DFT results

formula, case, method, remark, ¹⁷O quadrupole coupling constant (C_Q) [MHz]
a-In-Ga-O (cation ratio In:Ga = 1:5), "O atom (bonded to 3 Ga; 3.13 Å from the defect) at an O vacancy with two H 4.2 and 7.2 Å away (charge +2; as one H on metal and a hydroxyl; the missing O was bonded to 3 Ga; the metals nearest to the vacant site are Ga at 1.9 Å, Ga at 2.2 Å, Ga at 2.3 Å, Ga at 3.0 Å and Ga at 3.0 Å)", LAK on r2SCAN geometries, such values missed their lab check; a learned potential made the glass, 4.90
amorphous In-Ga-Zn oxide (In:Ga:Zn = 2:3:1), "O atom (bonded to 1 In and 2 Ga; 2.86 Å from the defect) at interstitial H (charge -1; as a hydroxyl; nearest metals Ga at 2.4 Å, Ga at 2.5 Å, In at 2.6 Å, Ga at 2.8 Å and In at 3.2 Å)", HSE06 on r2SCAN geometries, "such values missed their lab check; a learned potential made the glass; the structure isn't a minimum in HSE06; metals trap two of the electrons, and in HSE06 such forms are almost never as stable as charge +1", 4.37
a-Ga-Zn-O (cation ratio Ga:Zn = 5:1), "O atom (bonded to 2 Ga and 1 Zn; 2.81 Å from the defect) at interstitial H (charge -1; as H on metal; nearest metals Ga at 1.5 Å, Zn at 2.1 Å, Ga at 2.5 Å, Ga at 2.8 Å and Ga at 2.9 Å)", HSE06 on r2SCAN geometries, such values missed their lab check; a learned potential made the glass; usually not the lowest form at this charge, 6.11
a-In-Zn-O (cation ratio In:Zn = 2:1), "O atom (bonded to 4 In; 3.65 Å from the defect) at an O vacancy holding one H (charge +1; as H on metal; the missing O was bonded to 1 In and 2 Zn; nearest metals Zn at 1.9 Å, In at 1.9 Å, Zn at 2.4 Å, In at 3.4 Å and In at 3.5 Å)", LAK on r2SCAN geometries, such values missed their lab check; a learned potential made the glass, 1.98